Calculated properties

Re2MoO9 (Cmmm) / DFT (PBE) / energy of formation -1.67 eV/atom
NiCoHfSi<sub>2</sub> (C2/m, #12), neutral missing silicon atom (next to 1 Co, 3 Ni and 1 Si), 30 atoms per supercell / DFT (PBEsol) / mean outward shift of the defect site's first shell of neighbours -0.161 Å / largest shift of a host atom 0.319 Å